Computed values

Q: What does LDA give for Ruddlesden-Popper Ba4Sn3O10 (stress-free, space group I4/mmm, the ideal Ruddlesden-Popper cell's axes a ≤ b) (remark: the same calculation in r2SCAN+rVV10 missed its lab check)?
A: The soft-mode share of the ionic permittivity along a is 0.42 and the soft-mode share of the ionic permittivity along b is 0.42.